Calculated properties

CoVO2F4 (space group P31) / PBE+U / calculated band gap on the k-point mesh, which may exceed the true gap (0 if below 0.1 eV) 1.66 eV
cesium potassium nickel fluoride CsK2Ni2F9 (space group P6_3/mmc, hexagonal) / r2SCAN / calculated band gap on the k-point mesh, which may exceed the true gap (0 if below 0.1 eV) 0.00 eV
cesium lithium manganese oxide Cs2Li3MnO4 (space group Ibam, orthorhombic) / r2SCAN / calculated band gap on the k-point mesh, which may exceed the true gap (0 if below 0.1 eV) 1.50 eV
V2SiO5 (space group Cmc2_1, orthorhombic) / PBE+U / calculated band gap on the k-point mesh, which may exceed the true gap (0 if below 0.1 eV) 2.38 eV
strontium iron oxide Sr4Fe9O17 (space group C2, monoclinic) / r2SCAN / calculated band gap on the k-point mesh, which may exceed the true gap (0 if below 0.1 eV) 0.00 eV
La4AgVO8 (space group Cmmm) / PBE+U / calculated band gap on the k-point mesh, which may exceed the true gap (0 if below 0.1 eV) 0.76 eV
cadmium chromium vanadium oxide CdCrV3O10 (space group C2/m, monoclinic) / r2SCAN / calculated band gap on the k-point mesh, which may exceed the true gap (0 if below 0.1 eV) 0.80 eV
strontium ruthenium iron oxide Sr3RuFeO7 (space group I4mm, tetragonal) / r2SCAN / calculated band gap on the k-point mesh, which may exceed the true gap (0 if below 0.1 eV) 0.00 eV